At the r²SCAN level, tetragonal BaSr$_{2}$Ti$_{2}$O$_{7}$ (I4/mmm, No. 139) shows a bulk modulus B of 150 GPa.

At the optB86b-vdW level, orthorhombic BiSeI (Pnma, No. 62) shows a volumetric mass density of 7.01 g/cm3 and an energy above the lowest-energy combination of other phases of -12 meV atom⁻¹. As measured, it has a density of 7.16 g/cm³ (298 K, X-ray).

According to G0W0 with the Bethe-Salpeter equation (from r2SCAN), BeSiO3 (Aem2) (remark: estimated for the indirect exciton, with the direct one at 8.55 eV) has a calculated optical bandgap at the G0W0/BSE level of 8.35 eV.

At the r2SCAN+U level, tetragonal CoNbO$_{4}$ (P$\bar{4}$2$_{1}$m, No. 113) shows a degree of spin polarisation of a current flowing in the best direction of 0.0 %, a largest altermagnetic splitting between spin-up and spin-down bands of 0.00 eV and an average altermagnetic (AM) splitting of opposite-spin bands of 0.000 eV.

According to r²SCAN, rhombohedral ZrCoAs (R3m, No. 160) (wavelength: 633, thickness: 10) has a planar-surface α$_{s}$ of 51 %, a light transmittance τ$_{v}$ for a 10-nm-thick layer of 19 % and a bandwidth of hyperbolic dispersion of 0.00 eV.

According to HSE06, Li7Si2O6(AsO4) (Pmn21) has a calculated minimum direct energy gap of 6.90 eV.

According to r²SCAN, Li2ZrS3 (C2/c) (remark: the crystal is unstable) has a ΔE$_{rxn}$ for S(s) loss of 1.85 eV per S atom.

At the r²SCAN level, orthorhombic CeRhSi (Pnma, No. 62) shows an E$_{f}$ of -1.01 eV/atom.

According to r2SCAN+rVV10, orthorhombic Tl$_{3}$SF (Pnma, No. 62) has a net magnetization of 0.00 Bohr magnetons per atom.

At the HSE06 level, Sr2MnIF5 (Immm) shows a volume of 17.9 Å3/atom.

According to PBEsol+U+V, CoCrF6 (P-1) (element: Co) has an average Hubbard interaction ⟨U⟩ by the linear-response (LR) method of 6.42 eV, an average metal–ligand intersite Hubbard V from linear response of 1.19 eV and a d character of the VBM (PBEsol+U+V) of 33 %.

At the r²SCAN level, orthorhombic NaW$_{2}$O$_{6}$ (Cmcm, No. 63) shows a net magnetization of 0.00 Bohr magnetons per atom.

According to GGA-PBE, tetragonal EuCo$_{2}$As$_{2}$ (I4/mmm, No. 139) has a volume of 17.0 Å3/atom.

According to r²SCAN, BaPa2O6 (P63/mcm) has a volume of 18.9 Å3/atom.

At the r²SCAN level, triclinic Cs$_{2}$Sn$_{5}$S$_{11}$ (P1, No. 1) shows a volume of 30.3 Å3/atom.

According to r2SCAN+U, monoclinic MnV$_{2}$O$_{7}$ (P2$_{1}$/m, No. 11) (remark: the magnetic order is undecided) has a net magnetization of 0.30 Bohr magnetons per atom.